Simulation summary

## hexagonal Ca3BAsO3 (P63/mmc)
PBE results
lowest Γ-point phonon frequency excluding acoustic modes (imaginary reported as negative): 76.86 cm⁻¹